conversion of surface-bound cyclo[C(CC)CCC(CH2)CHCH] to cyclo[C(CC)CCC(CH)CHCH] by O adatoms, with OH* as co-product, on Ru(10-15) by RPBE//rev-vdW-DF2 => ΔE‡ from the separately adsorbed reactants 2.32 eV
the reaction MoCl4* + Zn* → MoCl3* + ZnCl* on Mo(110) by optB88-vdW//rev-vdW-DF2 (remark: the same calculation in rev-vdW-DF2 missed its lab check; only an estimate, as no saddle converged; the top lies below the separated reactants or products) => ΔE‡ from the separately adsorbed reactants 0.73 eV
the reaction Rh(C2H4)2(Cp)* + H* → Rh(C2H4)2* + CpH* on Si-terminated MnP-type RhSi(011) (axes b < a < c) by r2SCAN+rVV10//rev-vdW-DF2 (remark: the same calculation in rev-vdW-DF2 missed its lab check; DFT didn't follow the whole path) => ΔE‡ from the separately adsorbed reactants 1.12 eV
reaction Al(CH3CH(CH2)CH3)* + H* → Al* + CH3CH(CH3)CH3* on Al-terminated Al3Ta(110) by r2SCAN+rVV10//rev-vdW-DF2 (remark: the same calculation in rev-vdW-DF2 missed its lab check; a lower minimum lies just before the saddle) => ΔE‡ from the separately adsorbed reactants 1.39 eV
reaction TiHCpCl2* + H* → TiCpCl2* + H2* on Al-terminated γ-TiAl(110) by r2SCAN+rVV10//rev-vdW-DF2 (remark: the same calculation in rev-vdW-DF2 missed its lab check; the energy of spin polarization is rev-vdW-DF2's; only an estimate, as no saddle converged; the slab's lower magnetic state isn't used) => ΔE‡ from the separately adsorbed reactants 1.08 eV
conversion of surface-bound cyclo[CCHCHCHCHCH] to cyclo[CCCHCHCHCH] by O adatoms, with OH* as co-product, on Ir(111) by optB88-vdW//rev-vdW-DF2 (remark: the same calculation in rev-vdW-DF2 missed its lab check) => ΔE‡ from the separately adsorbed reactants 1.50 eV
the reaction CH2C* + O* → CHC* + OH* on Rh(111) by r2SCAN+rVV10//rev-vdW-DF2 (remark: the same calculation in rev-vdW-DF2 missed its lab check; the slab's lower magnetic state isn't used) => ΔE‡ from the separately adsorbed reactants 1.64 eV
surface reaction Co(TMEDA)Cl2(ads) + Al(C2H5)2(ads) → Co(TMEDA)Cl(ads) + Al(C2H5)2Cl(ads) on CoAl(110) with Al/Co termination, tmeda: tetramethylethylenediamine by optB88-vdW//rev-vdW-DF2 (remark: the same calculation in rev-vdW-DF2 missed its lab check; only an estimate, as no saddle converged) => ΔE‡ from the separately adsorbed reactants 0.36 eV
MoO(OH)Cl2* + H* -> MoOCl2* + H2O* step on the Si-terminated Mo3Si(110) slab by rev-vdW-DF2 (remark: this method missed its lab check; a lower path, on which other bonds change too, may exist; only an estimate, as no saddle converged) => ΔE‡ from the separately adsorbed reactants 1.70 eV
the reaction Al(N(CH3)2)2* + ScCl3* → Al(N(CH3)2)2Cl* + ScCl2* on Al/Sc-terminated Al3Sc(111) by RPBE//rev-vdW-DF2 => ΔE‡ from the separately adsorbed reactants 1.11 eV